orthorhombic InS (Pnnm, no. 58), rhodium on the sulfur site, 1 of 16 replaced; HSE06; substitutional energy: 2.83 eV
tetragonal ordered Fe$_2$CoSn$_{0.5}$Si$_{0.5}$ (P-4m2, no. 115), manganese on the iron site (13-fold site), 1 of 16 replaced; PBEsol; substitutional energy: 0.30 eV